DFT results

formula & space group & system & functional & remark & result \\
\hline
orthorhombic K2PtSeS & Pmmn, no. 59 & 2 + 2 superlattice & HSE06@PBE & - & computed band gap 2.10 eV \\
ScGe2SbS5 & - & sheet, two layers, parallel, S over S & r²SCAN+rVV10 & - & binding energy of the two layers 0.181 J/m² \\
rhombohedral CdZnSeTe & R3m, no. 160 & - & r²SCAN & doubtful: it includes the strain energy of another functional's geometry & formation energy -0.67 eV per atom \\
HfSe2 (hafnium diselenide) & - & two-dimensional structure & LDA & - & computed smallest direct gap 1.410 eV \\
monoclinic Sn4SSeTe2 & Pm, no. 6 & - & r²SCAN+rVV10 & - & formation energy -0.37 eV per atom \\
K2ClI & R-3m & - & GW (G0W0@PBE) & - & computed band gap 6.33 eV \\
InGaPSb & P3m1 & - & PBEsol & - & volume 26.9 Å³ per atom \\
hexagonal intermetallic CoAg & P-6m2, no. 187 & - & PBEsol & - & volume 13.9 Å³ per atom \\
triclinic Mg3In3SiGe & P1, no. 1 & 2 + 2 superlattice & PBE & - & density 4.598 g/cm³; mean distance to the nearest neighbour 2.801 Å; lattice constant a 6.717 Å; lattice constant b 6.873 Å; lattice constant c 8.511 Å; mean distance from Si to its 9 nearest neighbours 2.910 Å \\
orthorhombic intermetallic CaZrIr4 & Pmma, no. 51 & 2 + 2 superlattice & PBE & - & density of states within about 0.4 eV of the Fermi level 0.725 states/eV per atom \\
tetragonal CaCdAsH & P4/mmm, no. 123 & 1 + 1 superlattice & MACE-MPA-0 (machine-learned potential) & doubtful: the cell is unstable against strain in DFT & elastic constant C11 75.72 GPa; elastic constant C12 52.90 GPa; elastic constant C13 30.28 GPa; elastic constant C33 86.87 GPa; elastic constant C44 -18.53 GPa \\
BeSiCS & - & sheet & PBE+D3 & doubtful & electron affinity 4.46 eV \\
InSbSeTe2 & - & two-dimensional structure, two layers, turned 180°, Te over Se & PBE+D3(BJ) & doubtful & ionization potential 5.29 eV \\
tetragonal intermetallic Ti2TaNbRu4 & P4/mmm, no. 123 & - & rSCAN & doubtful: it includes the strain energy of another functional's geometry & formation energy -0.56 eV per atom \\
trigonal NbWS3Te & P3m1, no. 156 & 1 + 1 superlattice & rev-vdW-DF2 & doubtful & density of states within about 0.4 eV of the Fermi level 0.513 states/eV per atom \\
Pt3Se4Te2 & - & two-dimensional structure & PBE+D3(BJ) & - & formation energy -0.30 eV per atom \\